DFT results

threefold-coordinated Si atom with one dangling bond and three Si neighbours, near the interface between HfSiO4 and Si(001), 0.5 Å into the Si from interface 2, the lower (001) face of Si against HfSiO4, total charge 0, reaction: Si-H + H2O → Si-OH + H2; DFT (r2SCAN) (remark: one path at one site in one model; not checked against measurements); energy of the reaction's starting structure, taking the isolated uncharged passivated site plus H2O in vacuum as zero: -0.14 eV; transition-state energy E_TS referenced to the isolated neutral passivated dangling bond and H2O(g): 1.15 eV; product-state energy referenced to the isolated neutral passivated defect and gaseous H2O: -0.59 eV
Ga dangling bond back-bonded to three N atoms near the HfO2/GaN(0001) interface, 0.7 Å into the GaN from interface 1, the Ga face, (0001), of GaN against HfO2, total charge 0, reaction: Ga-H + H2O → Ga-OH + H2; hybrid DFT (HSE06) (remark: one path at one site in one model; not checked against measurements); energy of the reaction's starting structure, taking the isolated uncharged passivated site plus H2O in vacuum as zero: 0.05 eV; transition-state energy E_TS referenced to the isolated neutral passivated dangling bond and H2O(g): 1.40 eV; product-state energy referenced to the isolated neutral passivated defect and gaseous H2O: 0.08 eV